Calculations on an As vacancy near the Al2O3/cation-terminated In0.5Ga0.5As(001) interface (4.9 Å from interface 1 into the In0.5Ga0.5As, whose upper (001) face is cation-terminated and abuts Al2O3) with HISS (remark: one site in one model; one charge is only metastable; the defect moves or rebonds away from this site; the same calculation in HSE06 missed its lab check) yield a transition level above valence band of In0.5Ga0.5As (-1/-3) of 1.33 eV.